First-principles data

SrCaTiPtO₆ in I4̄, No. 82 was studied in r2SCAN0 (remark: doubtful: the cell and its end members may not have kept one structure), where its energy of mixing from Sr2TiPtO6 and Ca2TiPtO6 in the I4/m structure equals 7.064 meV/atom.